{"compound": "KLiY₂Se₄", "space_group": "Cmcm", "method": "r2SCAN+rVV10", "density of states effective mass for electrons [m_e]": 0.73, "300 K effective density of conduction-band states NC [per cm³]": 1.6e+19, "spacing of the two lowest CBs [eV]": 0.00, "hole effective mass [m_e]": 0.98, "hole density-of-states effective mass [m_e]": 1.5, "effective density of states in the valence band at room temperature [per cm³]": 4.6e+19}